Calculated properties

When rhombohedral palladium (Pd) (R-3m) is calculated with AM05, the density of states N(E) averaged over approximately EF ± 0.2 eV is 2.306 states/eV per atom, the average electron speed at the Fermi level is 2.261 10⁵ m/s and the structural energy difference ΔE relative to the fcc phase is 28.61 meV per atom. We ran MS-B86bl on LaIrCu (Imma) and found that its density of states N(E) averaged over approximately EF ± 0.2 eV is 0.456 states/eV per atom. We ran DFT-HSE06 on Hf3BN2 (Immm) (-2.25% biaxial strain in the (001) plane) and found that its density of states N(E) averaged over approximately EF ± 0.2 eV is 0.182 states/eV per atom, its strain energy per atom is 22.59 meV per atom and its average of the two in-plane principal stresses (tension taken as positive) is -13.47 GPa. We ran DFT-PBEsol on tetragonal Au2InSi3 (P-4m2) and found that its density of states N(E) averaged over approximately EF ± 0.2 eV is 0.364 states/eV per atom, its direction-averaged ωp is 5.292 eV, its in-plane Drude plasma frequency is 5.155 eV, its c-axis Drude plasma frequency is 5.554 eV, its directionally averaged resistivity–mean free path product is 13.58 10⁻¹⁶ Ω m² and its ρλ figure of merit for basal-plane transport is 13.93 10⁻¹⁶ Ω m². When orthorhombic LaYGaAl (Amm2) is calculated with SCAN, the density of states N(E) averaged over approximately EF ± 0.2 eV is 0.742 states/eV per atom and the average electron speed at the Fermi level is 2.460 10⁵ m/s. When tetragonal ordered Mo0.5W1.5Nb (P4/mmm) is calculated with DFT (LDA), the density of states N(E) averaged over approximately EF ± 0.2 eV is 0.431 states/eV per atom. When rhombohedral TaNbMo2C3 (R3m) is calculated with r2SCAN+SOC, the density of states N(E) averaged over approximately EF ± 0.2 eV is 0.453 states/eV per atom. When tetragonal YCuIn3 (I4mm) is calculated with HSEsol, the density of states N(E) averaged over approximately EF ± 0.2 eV is 0.186 states/eV per atom.